Crystal; Space group; Functional; Result
monoclinic VLi₄Te₃O₁₂; No. 3; r²SCAN; "density of states effective mass for electrons 9.5 m₀; effective conduction band density of states (300 K) 7.3e+20 cm⁻³; energy separation to the next conduction band of the same spin 0.13 eV; hole effective mass mh* 22 m₀; effective hole mass for density of states calculations 14 m₀; effective valence band density of states (300 K) 1.3e+21 cm⁻³"
Cs2BaCu2H6; C2/m; r²SCAN; "density of states effective mass for electrons 1.7 m₀; effective conduction band density of states (300 K) 5.5e+19 cm⁻³; E_CB2 − E_CB1 1.06 eV; hole effective mass mh* 2.7 m₀; effective hole mass for density of states calculations 4.6 m₀; effective valence band density of states (300 K) 2.5e+20 cm⁻³"
orthorhombic ZnNiSnO₉P₂; No. 62; r2SCAN+U; "density of states effective mass for electrons 0.39 m₀; effective conduction band density of states (300 K) 6.2e+18 cm⁻³; energy separation to the next conduction band of the same spin 0.55 eV; absolute energy difference between the majority- and minority-spin conduction band edges 0.02 eV; hole effective mass mh* 3.4 m₀; effective hole mass for density of states calculations 4.5 m₀"
tetragonal CoZnGeO₄; No. 91; r2SCAN+U; "density of states effective mass for electrons 0.30 m₀; effective conduction band density of states (300 K) 4e+18 cm⁻³; energy separation to the next conduction band of the same spin 1.28 eV; hole effective mass mh* 29 m₀; effective hole mass for density of states calculations 22 m₀; effective valence band density of states (300 K) 2.5e+21 cm⁻³"
monoclinic TbI₃O₉; No. 14; r²SCAN; "density of states effective mass for electrons 2.5 m₀; effective conduction band density of states (300 K) 1e+20 cm⁻³; E_CB2 − E_CB1 0.00 eV; hole effective mass mh* 5.4 m₀; effective hole mass for density of states calculations 4.4 m₀; effective valence band density of states (300 K) 2.3e+20 cm⁻³"
tetragonal Ni(dca)2; No. 136; r²SCAN; "density of states effective mass for electrons 1.6 m₀; effective conduction band density of states (300 K) 5.1e+19 cm⁻³; energy separation to the next conduction band of the same spin 0.23 eV; absolute energy difference between the majority- and minority-spin conduction band edges 2.30 eV; hole effective mass mh* 2.8 m₀; effective hole mass for density of states calculations 2.2 m₀"
monoclinic Nb₂SrCs₂O₇; No. 12; r²SCAN; "density of states effective mass for electrons 1.3 m₀; effective conduction band density of states (300 K) 3.6e+19 cm⁻³; E_CB2 − E_CB1 0.08 eV; hole effective mass mh* 3.3 m₀; effective hole mass for density of states calculations 7.5 m₀; effective valence band density of states (300 K) 5.1e+20 cm⁻³"
YMgCuP2; P3m1; r²SCAN; "density of states effective mass for electrons 1.3 m₀; effective conduction band density of states (300 K) 3.8e+19 cm⁻³; E_CB2 − E_CB1 1.72 eV; hole effective mass mh* 0.33 m₀; effective hole mass for density of states calculations 0.65 m₀; effective valence band density of states (300 K) 1.3e+19 cm⁻³"
BiMgRuO6; P-31c; r²SCAN; "density of states effective mass for electrons 3.0 m₀; effective conduction band density of states (300 K) 1.3e+20 cm⁻³; energy separation to the next conduction band of the same spin 0.00 eV; hole effective mass mh* 2.4 m₀; effective hole mass for density of states calculations 3.2 m₀; effective valence band density of states (300 K) 1.4e+20 cm⁻³"
trigonal HfNaRbBr₆; No. 163; r2SCAN+rVV10; "density of states effective mass for electrons 6.6 m₀; effective conduction band density of states (300 K) 4.2e+20 cm⁻³; E_CB2 − E_CB1 0.00 eV; hole effective mass mh* 15 m₀; effective hole mass for density of states calculations 22 m₀; effective valence band density of states (300 K) 2.6e+21 cm⁻³"
monoclinic C₁₂H₁₆N₂; No. 14; r2SCAN+rVV10; "density of states effective mass for electrons 12 m₀; effective conduction band density of states (300 K) 1.1e+21 cm⁻³; E_CB2 − E_CB1 0.00 eV; hole effective mass mh* 3.5 m₀; effective hole mass for density of states calculations 4.5 m₀; effective valence band density of states (300 K) 2.4e+20 cm⁻³"
triclinic IrBiAc₂O₈; No. 2; r²SCAN; "density of states effective mass for electrons 10 m₀; effective conduction band density of states (300 K) 8.2e+20 cm⁻³; energy separation to the next conduction band of the same spin 0.13 eV; hole effective mass mh* 11 m₀; effective hole mass for density of states calculations 10 m₀; effective valence band density of states (300 K) 7.9e+20 cm⁻³"